r²SCAN + one-dimensional multiphonon theory with HSE06 coupling run on 4H-SiC in P63mc, Mg on Si's site next to a vacancy of C, on the hexagonal site of C and the quasi-cubic site of Si, net spin 0 μB at charge 0 and 1 μB at charge -1 (remark: from an extrapolated curve; such values missed their lab check badly, and real capture can be far faster) finished: direct multiphonon capture cross-section at 300 K (electron capture at charge 0) = 3.9e-15 cm²
HSE06 + one-dimensional multiphonon theory run on baddeleyite-type hafnia, La-H pair (La_Hf–H_i), net spin 2 μB at charge +2 and 1 μB at charge +1 (remark: the same atoms are lower as another defect; the host also self-traps holes; from an extrapolated curve; such values missed their lab check badly, and real capture can be far faster) finished: direct multiphonon capture cross-section at 300 K (hole capture at charge +1) = 4.7e-19 cm², direct multiphonon capture cross-section at 150 K (hole capture at charge +1) = 3e-21 cm², direct multiphonon capture cross-section at 450 K (hole capture at charge +1) = 4.8e-18 cm², direct multiphonon capture coefficient at 300 K (hole capture at charge +1) = 3.1e-12 cm³/s, activation energy of the capture cross-section near 300 K (hole capture at charge +1) = 0.17 eV